r2SCAN predicts that tetragonal La2NiCu3Ge4 [P-4m2, no. 115] has an electrons per atom (filled shells, Cu 3d) of 9.7, a band centre from the Fermi level (filled shells, Cu 3d) of -3.52 eV, an electrons per atom (filled shells, Ge 4s) of 1.5, a band centre from the Fermi level (filled shells, Ge 4s) of -8.66 eV, an electrons per atom (filled shells, Ge 4p) of 3.1 and a band centre from the Fermi level (filled shells, Ge 4p) of -3.06 eV.